LAK on r²SCAN geometries gives a Zn atom (bonded to 4 O and 1 H; to 4 O without the defect; 2.13 Å from the defect) at an O vacancy holding one H (charge +1; as H on metal; the missing O was bonded to 2 In and 2 Zn; nearest metals Zn at 2.0 Å, In at 2.1 Å, Zn at 2.1 Å, In at 2.5 Å and Zn at 2.9 Å) in amorphous In-Zn-O with In:Zn = 1:2 (remark: such values missed their lab check; a learned potential made the glass) a quadrupole coupling C_Q of ⁶⁷Zn of 31.7 MHz.
LAK on r²SCAN geometries gives a Zn atom (bonded to 5 O; to 4 O without the defect; 3.25 Å from the defect) at an O vacancy with one H 2.3 Å away (charge -1; as H on metal; the missing O was bonded to 1 In and 2 Ga; the metals nearest to the vacant site are Ga at 1.5 Å, Zn at 1.6 Å, Zn at 2.3 Å, Ga at 2.5 Å and Ga at 3.0 Å) in non-crystalline InGaZnO$_{4}$ (remark: such values missed their lab check; a learned potential made the glass; metals trap two of the electrons, and in HSE06 such forms are almost never as stable as charge +1) a quadrupole coupling C_Q of ⁶⁷Zn of 15.9 MHz.
r2SCAN meta-GGA predicts that a Zn atom (bonded to 4 O; to 5 O without the defect; 2.24 Å from the defect) at an O vacancy (charge 0; the missing O was bonded to 2 In, 1 Ga and 1 Zn; nearest metals In at 1.7 Å, Ga at 1.8 Å, Zn at 2.2 Å, In at 2.4 Å and In at 3.4 Å) in amorphous oxide with a metal composition of In:Ga:Zn = 3:2:1 (remark: such values missed their lab check; a learned potential made the glass) has a quadrupole coupling C_Q of ⁶⁷Zn of 21.1 MHz and a field-gradient asymmetry η of 0.24.
LAK on r²SCAN geometries gives a Zn atom (bonded to 5 O; 3.04 Å from the defect) at an O vacancy (charge +2; the missing O was bonded to 2 Ga and 1 Zn; nearest metals Zn at 2.8 Å, Ga at 2.9 Å, Ga at 3.0 Å, Zn at 3.0 Å and Ga at 3.3 Å) in amorphous Ga-Zn oxide (Ga:Zn = 1:2) (remark: such values missed their lab check; a learned potential made the glass; includes a lasting rearrangement of the glass; the sign means little, as η is near 1) a quadrupole coupling C_Q of ⁶⁷Zn of 16.4 MHz.
LAK on r²SCAN geometries gives a Zn atom (bonded to 4 O; 3.52 Å from the defect) at an O vacancy holding one H (charge +1; as H on metal; the missing O was bonded to 4 In; nearest metals In at 2.1 Å, In at 2.2 Å, In at 2.4 Å, In at 2.8 Å and Zn at 3.7 Å) in amorphous In-Zn-O with In:Zn = 2:1 (remark: such values missed their lab check; a learned potential made the glass; the structure isn't a minimum in HSE06) a quadrupole coupling C_Q of ⁶⁷Zn of -22.2 MHz.
HSE06 on r²SCAN geometries predicts that a Zn atom (bonded to 4 O; 3.91 Å from the defect) at an O vacancy (charge 0; the missing O was bonded to 4 Zn; nearest metals Zn at 1.6 Å, Zn at 1.7 Å, Zn at 1.8 Å, Zn at 1.8 Å and Ga at 3.5 Å) in amorphous oxide with a metal composition of In:Ga:Zn = 1:1:4 (remark: such values missed their lab check; a learned potential made the glass) has a quadrupole coupling C_Q of ⁶⁷Zn of 12.3 MHz.
LAK on r²SCAN geometries predicts that a Zn atom (bonded to 5 O at 2.02 to 2.22 Å) in amorphous Ga-Zn-O with Ga:Zn = 1:1 (quenched, defect-free, sample ID 5) (remark: such values missed their lab check; a learned potential made the glass) has a quadrupole coupling C_Q of ⁶⁷Zn of 11.5 MHz.
HSE06 on r²SCAN geometries gives a Zn atom (bonded to 4 O; 2.96 Å from the defect) at an O vacancy (charge +2; the missing O was bonded to 2 Ga and 1 Zn; nearest metals Zn at 2.3 Å, Ga at 2.9 Å, Ga at 2.9 Å, Zn at 3.0 Å and Zn at 3.2 Å) in amorphous Ga-Zn-O with Ga:Zn = 1:5 (remark: such values missed their lab check; a learned potential made the glass; includes a lasting rearrangement of the glass) a quadrupole coupling C_Q of ⁶⁷Zn of 49.3 MHz.
LAK on r²SCAN geometries predicts that a Zn atom (bonded to 3 O and 1 H; to 4 O without the defect; 1.72 Å from the defect) at an O vacancy with one H 2.0 Å away (charge -1; as H on metal; the missing O was bonded to 1 In and 2 Ga; the metals nearest to the vacant site are In at 1.5 Å, Ga at 2.0 Å, Ga at 2.6 Å, Zn at 3.3 Å and Ga at 3.4 Å) in amorphous oxide with a metal composition of In:Ga:Zn = 2:3:1 (remark: such values missed their lab check; a learned potential made the glass; it may ionize in a larger cell; metals trap two of the electrons, and in HSE06 such forms are almost never as stable as charge +1) has a quadrupole coupling C_Q of ⁶⁷Zn of 19.5 MHz.
r²SCAN with semicore states gives a Zn atom (bonded to 4 O at 1.85 to 2.08 Å) in amorphous oxide with a metal composition of In:Ga:Zn = 2:1:3 (quenched, defect-free, sample ID 5) (remark: such values missed their lab check; a learned potential made the glass) a quadrupole coupling C_Q of ⁶⁷Zn of -29.8 MHz.
HSE06 on r²SCAN geometries predicts that a Zn atom (bonded to 4 O; 3.64 Å from the defect) at an O vacancy holding one H (charge -1; as H on metal; the missing O was bonded to 1 In, 1 Ga and 1 Zn; nearest metals Zn at 1.5 Å, Ga at 1.8 Å, In at 2.0 Å, Ga at 2.7 Å and Zn at 3.5 Å) in amorphous In-Ga-Zn oxide (In:Ga:Zn = 2:1:1) (remark: such values missed their lab check; a learned potential made the glass; the structure isn't a minimum in HSE06; it may ionize in a larger cell; metals trap two of the electrons, and in HSE06 such forms are almost never as stable as charge +1) has a quadrupole coupling C_Q of ⁶⁷Zn of 24.1 MHz.
r2SCAN meta-GGA gives a Zn atom (bonded to 4 O; 2.58 Å from the defect) at an O vacancy with two H 2.2 and 4.7 Å away (charge +2; as one H on metal and a hydroxyl; the missing O was bonded to 2 In, 1 Ga and 1 Zn; the metals nearest to the vacant site are Zn at 2.0 Å, Ga at 2.1 Å, In at 2.5 Å, In at 2.9 Å and Ga at 3.2 Å) in amorphous oxide with a metal composition of In:Ga:Zn = 1:2:1 (remark: such values missed their lab check; a learned potential made the glass) a quadrupole coupling C_Q of ⁶⁷Zn of -22.0 MHz and a field-gradient asymmetry η of 0.53.
LAK on r²SCAN geometries gives a Zn atom (bonded to 4 O; 3.70 Å from the defect) at interstitial H (charge +1; as a hydroxyl; nearest metals Zn at 2.4 Å, Ga at 2.4 Å, Ga at 2.6 Å, Zn at 2.6 Å and Ga at 2.8 Å) in amorphous Ga-Zn-O with Ga:Zn = 2:1 (remark: such values missed their lab check; a learned potential made the glass; includes a lasting rearrangement of the glass; the sign means little, as η is near 1) a quadrupole coupling C_Q of ⁶⁷Zn of 22.7 MHz.
HSE06 on r²SCAN geometries gives a Zn atom (neighbours O at 1.90, 1.97, 2.01 and 2.15 Å; nearest metal Zn at 2.70 Å; 2.72 Å from the defect) at an O vacancy (charge +2; the missing O was bonded to 4 Zn; nearest metals Zn at 1.7 Å, Zn at 2.4 Å, Zn at 2.7 Å, Zn at 2.9 Å and In at 3.1 Å) in amorphous In-Zn-O with In:Zn = 1:5 (remark: such values missed their lab check; a learned potential made the glass; includes a lasting rearrangement of the glass) a quadrupole coupling C_Q of ⁶⁷Zn of -26.5 MHz and a field-gradient asymmetry η of 0.68.
LAK on r²SCAN geometries predicts that a Zn atom (bonded to 4 O; to 5 O without the defect; 2.06 Å from the defect) at an O vacancy (charge 0; the missing O was bonded to 2 In and 2 Zn; nearest metals Zn at 1.8 Å, In at 1.9 Å, Zn at 2.1 Å, In at 2.4 Å and Ga at 3.4 Å) in amorphous oxide with a metal composition of In:Ga:Zn = 4:2:3 (remark: such values missed their lab check; a learned potential made the glass) has a quadrupole coupling C_Q of ⁶⁷Zn of 24.5 MHz.
LAK on r²SCAN geometries gives a Zn atom (bonded to 4 O; to 5 O without the defect; 3.90 Å from the defect) at an O vacancy (charge +2; the missing O was bonded to 2 In and 1 Zn; nearest metals In at 2.4 Å, In at 2.4 Å, Zn at 2.7 Å, Zn at 3.0 Å and Zn at 3.4 Å) in amorphous In-Zn-O with In:Zn = 1:3 (remark: such values missed their lab check; a learned potential made the glass) a quadrupole coupling C_Q of ⁶⁷Zn of -14.8 MHz.
r2SCAN meta-GGA gives a Zn atom (bonded to 4 O; 2.51 Å from the defect) at interstitial H (charge +1; as a hydroxyl; nearest metals Zn at 2.5 Å, Zn at 2.5 Å, Zn at 2.5 Å, Zn at 2.6 Å and Zn at 2.8 Å) in amorphous oxide with a metal composition of In:Ga:Zn = 5:1:6 (remark: such values missed their lab check; a learned potential made the glass; includes a lasting rearrangement of the glass) a quadrupole coupling C_Q of ⁶⁷Zn of 18.5 MHz and a field-gradient asymmetry η of 0.73.
HSE06 on r²SCAN geometries predicts that a Zn atom (bonded to 4 O; 2.76 Å from the defect) at interstitial H (charge -1; as a hydroxyl; nearest metals Ga at 2.5 Å, In at 2.6 Å, In at 2.7 Å, Zn at 2.8 Å and In at 2.8 Å) in amorphous In-Ga-Zn oxide (In:Ga:Zn = 3:1:1) (remark: such values missed their lab check; a learned potential made the glass; it may ionize in a larger cell; metals trap two of the electrons, and in HSE06 such forms are almost never as stable as charge +1) has a quadrupole coupling C_Q of ⁶⁷Zn of -20.8 MHz.
r²SCAN with semicore states predicts that a Zn atom (bonded to 5 O at 2.00 to 2.17 Å) in amorphous oxide with a metal composition of In:Ga:Zn = 5:1:3 (quenched, defect-free, sample ID 6) (remark: such values missed their lab check; a learned potential made the glass) has a quadrupole coupling C_Q of ⁶⁷Zn of -12.3 MHz.
LAK on r²SCAN geometries predicts that a Zn atom (bonded to 5 O; 3.77 Å from the defect) at an O vacancy (charge +2; the missing O was bonded to 2 In, 1 Ga and 1 Zn; nearest metals Zn at 2.2 Å, In at 2.3 Å, In at 2.3 Å, Ga at 2.9 Å and Ga at 3.2 Å) in amorphous oxide with a metal composition of In:Ga:Zn = 1:3:2 (remark: such values missed their lab check; a learned potential made the glass) has a quadrupole coupling C_Q of ⁶⁷Zn of 25.8 MHz.
LAK on r²SCAN geometries gives a Zn atom (bonded to 4 O; 2.85 Å from the defect) at an O vacancy holding one H (charge -1; as H on metal; the missing O was bonded to 1 In and 3 Zn; nearest metals Zn at 1.7 Å, In at 1.8 Å, Zn at 2.2 Å, Zn at 2.5 Å and Zn at 3.5 Å) in amorphous oxide with a metal composition of In:Ga:Zn = 1:1:2 (remark: such values missed their lab check; a learned potential made the glass; it may ionize in a larger cell; metals trap two of the electrons, and in HSE06 such forms are almost never as stable as charge +1) a quadrupole coupling C_Q of ⁶⁷Zn of 26.8 MHz.
LAK on r²SCAN geometries predicts that a Zn atom (bonded to 3 O at 1.84 to 1.93 Å) in amorphous oxide with a metal composition of In:Ga:Zn = 1:3:6 (quenched, defect-free, sample ID 8) (remark: such values missed their lab check; a learned potential made the glass) has a quadrupole coupling C_Q of ⁶⁷Zn of 53.3 MHz.
LAK on r²SCAN geometries gives a Zn atom (bonded to 4 O at 1.93 to 2.00 Å) in amorphous oxide with a metal composition of In:Ga:Zn = 2:1:2 (quenched, defect-free, sample ID 6) (remark: such values missed their lab check; a learned potential made the glass) a quadrupole coupling C_Q of ⁶⁷Zn of 11.0 MHz.
HSE06 on r²SCAN geometries gives a Zn atom (with a share of the trapped electrons; neighbours O at 1.93, 1.98 and 2.05 Å; nearest metal In at 2.63 Å; 2.48 Å from the defect) at interstitial H (charge -1; as a hydroxyl; nearest metals Zn at 2.5 Å, Zn at 2.5 Å, In at 2.6 Å, In at 2.9 Å and In at 3.1 Å) in amorphous In-Zn oxide (In:Zn = 1:1) (remark: such values missed their lab check; a learned potential made the glass; it may ionize in a larger cell; metals trap two of the electrons, and in HSE06 such forms are almost never as stable as charge +1; includes a lasting rearrangement of the glass) a quadrupole coupling C_Q of ⁶⁷Zn of -12.0 MHz and a field-gradient asymmetry η of 0.87.
r2SCAN meta-GGA predicts that a Zn atom (neighbours O at 1.96, 2.05, 2.12 and 2.30 Å; H at 1.74 Å; nearest metal Zn at 2.82 Å; 1.74 Å from the defect) at an O vacancy holding one H (charge +1; as H on metal; the missing O was bonded to 2 In and 1 Zn; nearest metals Zn at 1.9 Å, In at 2.2 Å, In at 2.5 Å, Zn at 3.2 Å and In at 3.2 Å) in amorphous In-Zn-O with In:Zn = 5:1 (remark: such values missed their lab check; a learned potential made the glass) has a quadrupole coupling C_Q of ⁶⁷Zn of -12.6 MHz and a field-gradient asymmetry η of 0.50.
LAK on r²SCAN geometries gives a Zn atom (bonded to 4 O; 3.65 Å from the defect) at interstitial H (charge -1; as H on metal; nearest metals Zn at 1.6 Å, Zn at 1.8 Å, Zn at 3.0 Å, Zn at 3.6 Å and Ga at 3.7 Å) in amorphous oxide with a metal composition of In:Ga:Zn = 3:1:2 (remark: such values missed their lab check; a learned potential made the glass; usually not the lowest form at this charge; includes a lasting rearrangement of the glass) a quadrupole coupling C_Q of ⁶⁷Zn of 13.0 MHz.